Computed values

Formula	Space group	Method	Density of electronic states g(E) within roughly 0.4 eV on either side of the Fermi level [states/eV per atom]	G_VRH [GPa]	Young's modulus E in the Hill approximation [GPa]	Single-crystal elastic constant C11 [GPa]	Single-crystal elastic constant C12 [GPa]	Single-crystal elastic constant C13 [GPa]
ScSb2	P4/nmm, tetragonal	DFT (r2SCAN)	0.558	16.31	45.41	117.0	66.54	34.77